First-principles data

At the MACE-MPA-0 (machine-learned potential) level, MnCoPdNi in Pmm2 (biaxial ε∥ = +1.5%, (001) plane) shows a strain-induced change in total energy of 5.897 meV per atom and a mean in-plane stress σ∥ (positive = tensile) of 4.800 GPa.
At the EAM (force field) level, Ti2W5 in Fmmm (uniaxial [100] strain of +1%) shows a strain-induced change in total energy of 1.441 meV per atom and a uniaxial stress σ (positive in tension) of 2.817 GPa.
According to PET-MAD-S 1.6 (machine-learned potential), SrPbCl4 in R-3m (uniaxial [11-20] strain of +4.5%) has a strain-induced change in total energy of 5.253 meV per atom and a uniaxial stress σ (positive in tension) of 1.318 GPa.
According to PW91, corundum-type In2O3 in R-3c (biaxial ε∥ = +3.6%, (0001) plane) has a strain-induced change in total energy of 29.12 meV per atom and a mean in-plane stress σ∥ (positive = tensile) of 9.918 GPa.
At the PBEsol level, SiO2 in Ima2 (uniaxial [100] strain of +1.5%) shows a strain-induced change in total energy of 0.191 meV per atom and a uniaxial stress σ (positive in tension) of 0.246 GPa.
At the r2SCAN+D3(BJ) level, TiMoS4 in P-6m2 (biaxial ε∥ = +1.5%, (0001) plane) shows a strain-induced change in total energy of 6.020 meV per atom and a mean in-plane stress σ∥ (positive = tensile) of 3.615 GPa.
At the PBEsol level, AuCuSn8 in C222 (+1.5% shear deformation between [100] and [001]) shows a strain-induced change in total energy of 0.628 meV per atom and a shear stress component of 0.602 GPa.
According to r2SCAN, orthorhombic perovskite LaScO3 (+4.5% strain along [100], no Poisson relaxation) has a strain-induced change in total energy of 20.52 meV per atom and a uniaxial stress σ (positive in tension) of 10.61 GPa.
At the MACE-MPA-0 (machine-learned potential) level, BaFeO3 in Pm-3m (+1.5% shear deformation between [001] and [110]) shows a strain-induced change in total energy of 0.743 meV per atom and a shear stress component of 1.215 GPa.
At the SevenNet-l3i5+D3(BJ) (machine-learned potential) level, alpha-Bi2SeO5 in Aem2 (uniaxial [001] strain of +1.5%) shows a strain-induced change in total energy of 1.009 meV per atom and a uniaxial stress σ (positive in tension) of 1.356 GPa.
According to PBEsol+D3(BJ), Si2N2O in Cmc21 (uniaxial [001] strain of +1%) has a strain-induced change in total energy of 1.080 meV per atom and a uniaxial stress σ (positive in tension) of 2.924 GPa.
According to PBEsol, Ge7Si3 in R3m (uniaxial [11-20] strain of -3%) has a strain-induced change in total energy of 8.887 meV per atom and a uniaxial stress σ (positive in tension) of -4.337 GPa.
According to PET-OMat-S (machine-learned potential), InGaAl2Se6 in R3 (biaxial ε∥ = -1.2%, (0001) plane) has a strain-induced change in total energy of 2.770 meV per atom and a mean in-plane stress σ∥ (positive = tensile) of -1.661 GPa.
At the PBE+SOC level, PbSnSSe in R3m ((0001) in-plane biaxial strain of +1.6%, no out-of-plane cell relaxation) shows a strain-induced change in total energy of 4.417 meV per atom and a mean in-plane stress σ∥ (positive = tensile) of 1.569 GPa.
According to GFN1-xTB (tight binding), Ga3Al4PAs6 in Cm (biaxial ε∥ = +1%, (100) plane) has a strain-induced change in total energy of 1.725 meV per atom and a mean in-plane stress σ∥ (positive = tensile) of 1.213 GPa.
According to PET-OMat-S (machine-learned potential), Co6Pd in C2/m (biaxial ε∥ = -1.2%, (001) plane) has a strain-induced change in total energy of 2.782 meV per atom and a mean in-plane stress σ∥ (positive = tensile) of -3.278 GPa.
According to PBE, a sheet of CdZnCl4 (+0.5% biaxial strain in its plane) has a strain-induced change in total energy of 0.022 meV per atom and an average in-plane stress (tensile positive) of 0.232 N/m.
According to PET-MAD-S 1.6+D3(BJ) (machine-learned potential), In2GaAl2Sb5 in Imm2 (+3% shear deformation between [010] and [100]) has a strain-induced change in total energy of 1.291 meV per atom and a shear stress component of 0.457 GPa.
At the PET-OMat-S (machine-learned potential) level, a 2D slab of GaS (-1.2% in-plane biaxial strain) shows a strain-induced change in total energy of 2.550 meV per atom and an average in-plane stress (tensile positive) of -1.220 N/m.
At the PBEsol level, SrZrO3 in Cmcm (-1.5% biaxial strain in the (001) plane) shows a strain-induced change in total energy of 5.620 meV per atom and a mean in-plane stress σ∥ (positive = tensile) of -4.131 GPa.
According to PBEsol, ZnSiN2 in R3m (-2.4% biaxial strain in the (0001) plane, other dimensions held) has a strain-induced change in total energy of 18.39 meV per atom and a mean in-plane stress σ∥ (positive = tensile) of -12.10 GPa.
According to PBE, a sheet of NbOBrI (+1.5% biaxial strain in its plane) has a strain-induced change in total energy of 3.228 meV per atom and an average in-plane stress (tensile positive) of 1.022 N/m.
According to MACE-MPA-0 (machine-learned potential), Au2AgSn in Amm2 (uniaxial [001] strain of +3%) has a strain-induced change in total energy of 1.137 meV per atom and a uniaxial stress σ (positive in tension) of 0.581 GPa.
At the PET-OMAD-S (machine-learned potential) level, Ti2SeS in Imm2 (biaxial ε∥ = -0.75%, (100) plane) shows a strain-induced change in total energy of 1.613 meV per atom and a mean in-plane stress σ∥ (positive = tensile) of -2.221 GPa.
At the PET-OMat-S (machine-learned potential) level, Hf2Zr2NbN5 in I4/mmm (biaxial ε∥ = +2%, (110) plane) shows a strain-induced change in total energy of 15.96 meV per atom and a mean in-plane stress σ∥ (positive = tensile) of 10.33 GPa.
At the MACE-MPA-0 (machine-learned potential) level, Co2NiSn2S2 in C2/m (biaxial ε∥ = -0.75%, (001) plane) shows a strain-induced change in total energy of 1.037 meV per atom and a mean in-plane stress σ∥ (positive = tensile) of -1.429 GPa.
At the PET-OMAD-S (machine-learned potential) level, VW4N5 in P-6m2 (-2.25% biaxial strain in the (0001) plane, other dimensions held) shows a strain-induced change in total energy of 25.43 meV per atom and a mean in-plane stress σ∥ (positive = tensile) of -19.63 GPa.
According to PBEsol, ilmenite-type LiAsO3 ((0001) in-plane biaxial strain of +1.6%, no out-of-plane cell relaxation) has a strain-induced change in total energy of 5.677 meV per atom and a mean in-plane stress σ∥ (positive = tensile) of 6.295 GPa.
At the PET-OMat-S+D3(BJ) (machine-learned potential) level, Li4Cl3Br in C2/m (+2.4% biaxial strain in the (010) plane, other dimensions held) shows a strain-induced change in total energy of 4.884 meV per atom and a mean in-plane stress σ∥ (positive = tensile) of 1.840 GPa.
At the EAM (force field) level, B11 TiCu ((001) in-plane biaxial strain of +2.25%, no out-of-plane cell relaxation) shows a strain-induced change in total energy of 9.492 meV per atom and a mean in-plane stress σ∥ (positive = tensile) of 4.232 GPa.
According to PET-OMat-S (machine-learned potential), CaCdZnS3 in P3m1 (+2% biaxial strain in the (0001) plane, other dimensions held) has a strain-induced change in total energy of 6.519 meV per atom and a mean in-plane stress σ∥ (positive = tensile) of 1.951 GPa.
At the r2SCAN level, CdCu3O4 in Pm ((001) in-plane biaxial strain of +3.6%, no out-of-plane cell relaxation) (remark: doubtful: it includes the strain energy of another functional's geometry) shows a strain-induced change in total energy of 19.39 meV per atom.